DFT results

We ran r2SCAN with half a core hole on an O atom (neighbours Ga at 1.91 Å (which has 4 O), Zn at 1.95 Å (4 O), In at 2.17 Å (5 O)) in amorphous InGaZnO4 with a low mass density of 5.24 g cm⁻³ (no defects, quench #1, broadening = 1 eV, energy calibrated to expt. ZnO peak) (remark: such values missed their lab check; a learned potential made the glass) and found that its rising-edge energy at 0.25 Mb in the O K-edge absorption spectrum is 531.64 eV, its O K-edge XAS centroid (528–548 eV) is 538.57 eV, its O K-edge XANES peak energy (peak 1 of 3) is 534.3 eV, its O K-edge NEXAFS peak energy (2nd peak out of 3) is 536.8 eV and its photon energy at the 3rd of 3 O K-edge absorption maxima is 540.8 eV.